We ran r²SCAN+rVV10 on calcium- and tin-codoped wurtzite AlN, with 16.7% and 16.7% of cation sites occupied, respectively (stress-free, one quasi-random Al32Ca8Sn8N48 cell, uniform polarization reversal through the layered hexagonal structure) and found that its cell volume per cation at the saddle point is 23.05 Å3, its transition-state c/a ratio is 1.283 and its computed E_gap (at the transition state) is 1.3 eV.
We ran r²SCAN+rVV10 on ZrO₂ + 12.5 at.% La (cation basis), orthorhombic Pbca, antipolar, with 3.12% of O sites empty to balance the dopant charge (clamped to the polar phase's (111) plane at -2% biaxial strain, in its own lowest orientation, one quasi-random Zr28La4O62 cell) and found that its volume per cation is 34.41 Å3 and its mean biaxial stress (tension positive) is -5.9 GPa.
We ran r²SCAN+rVV10 on Y-doped wurtzite Al₀.₆₇Sc₀.₃₃N with Y on 16.7% of cation sites ((0001) film at -2% biaxial strain, one quasi-random Al24Sc16Y8N48 cell, lowest unconstrained path found for polarization reversal in 48 formula units) and found that its cell volume per cation at the saddle point is 25.06 Å3, its transition-state c/a ratio is 1.559 and its computed E_gap (at the transition state) is 3.0 eV.
We ran r²SCAN+rVV10 on rock salt GaN with Be on 4.17% of the cation sites and Ti on 4.17% of the cation sites (stress-free, one quasi-random Ga44Be2Ti2N48 cell) and found that its volume per cation is 18.65 Å3.
We ran r²SCAN+rVV10 on zinc- and hafnium-codoped wurtzite GaN, with 16.7% and 16.7% of cation sites occupied, respectively ((0001) film at 0% biaxial strain, one quasi-random Ga32Zn8Hf8N48 cell, uniform polarization reversal through the layered hexagonal structure) and found that its cell volume per cation at the saddle point is 22.97 Å3, its transition-state c/a ratio is 1.533 and its computed E_gap (at the transition state) is 1.7 eV.
We ran r²SCAN+rVV10 on polar o-Hf₀.₅Zr₀.₅O₂ with 12.5% of the cations replaced by Ce ((111) film at +2% biaxial strain, one quasi-random Hf14Zr14Ce4O64 cell, lowest unconstrained path found for polarization reversal in 32 formula units) and found that its cell volume per cation at the saddle point is 34.97 Å3 and its computed E_gap (at the transition state) is 2.4 eV.
We ran r²SCAN+rVV10 on Mg-substituted polar orthorhombic Hf₀.₅Zr₀.₅O₂ with Mg on 3.12% of cation sites and 1.56% of the O sites vacant to compensate it ((001) film at +3% biaxial strain, one quasi-random Zr16Hf15MgO63 cell, uniform polarization reversal with the polar and spacer layers swapping roles) and found that its cell volume per cation at the saddle point is 35.04 Å3 and its computed E_gap (at the transition state) is 4.0 eV.
We ran r²SCAN+rVV10 on polar orthorhombic (Pca21) HfO2 with Mg on 3.12% of the cation sites and Ta on 6.25% of the cation sites (stress-free, one quasi-random Hf29Ta2MgO64 cell, uniform polarization reversal through the tetragonal structure) and found that its cell volume per cation at the saddle point is 33.14 Å3 and its computed E_gap (at the transition state) is 4.4 eV.
When antipolar o-ZrO₂ (Pbca) with 6.25% of cation sites occupied by Ba and 12.5% by Ta (stress-free, one quasi-random Zr26Ta4Ba2O64 cell) is calculated with r²SCAN+rVV10, the volume per cation is 34.21 Å3.
When GaN with dual cation substitution by Mg (8.33%) and Hf (8.33%) in the layered-hexagonal (h-BN-type) phase, layers held planar (clamped to the wurtzite phase's (0001) plane at -2% biaxial strain, one quasi-random Ga40Mg4Hf4N48 cell) is calculated with r²SCAN+rVV10, the volume per cation is 22.50 Å3, the lattice parameter ratio c/a is 1.641 and the mean biaxial stress (tension positive) is -28.7 GPa.
We ran r²SCAN+rVV10 on Ga-substituted polar orthorhombic Hf₀.₂₅Zr₀.₇₅O₂ with Ga on 12.5% of cation sites and 3.12% of the O sites vacant to compensate it (stress-free, one quasi-random Zr21Hf7Ga4O62 cell, uniform polarization reversal with oxygen crossing the cation planes, through Pbcm) (remark: the polar phase is strongly distorted; includes an atom's hop to another site) and found that its cell volume per cation at the saddle point is 32.65 Å3 and its computed E_gap (at the transition state) is 3.9 eV.
We ran r²SCAN+rVV10 on wurtzite Zn0.67Mg0.33O with Zr on 2.08% of the cation sites and compensating vacancies on 2.08% of the cation sites (stress-free, one quasi-random Zn30Mg16ZrO48 cell, uniform polarization reversal through the layered hexagonal structure) and found that its cell volume per cation at the saddle point is 22.72 Å3, its transition-state c/a ratio is 1.346 and its computed E_gap (at the transition state) is 2.2 eV.